First-principles data

Crystal	Symmetry	System	Method	Density of states within about 0.4 eV of the Fermi level [states/eV per atom]
Sn3Si8C3	Cm	neutral point defect Va_Si (site 3 of 8), 42-atom supercell	r2SCAN	0.222